1. ordered Rb$_{0.2}$Na$_{0.8}$Br (space group C2/m, monoclinic): r²SCAN+rVV10 electrons per atom (filled shells, Rb 4p) 6.0, band centre from the valence band top (filled shells, Rb 4p) -8.76 eV, electrons per atom (filled shells, Br 4p) 5.7, band centre from the valence band top (filled shells, Br 4p) -0.78 eV
2. Zr$_2$Co$_5$AlB$_2$ (space group P4/mbm, tetragonal): DFT (r2SCAN) (remark: metallic, and in good metals electrons carry most of the heat) bulk over shear modulus 1.70, longitudinal sound speed 6.92 km/s, transverse sound speed 3.97 km/s, mean sound speed 4.41 km/s, Debye temperature 582 K, minimum lattice thermal conductivity 1.6 W/(m K)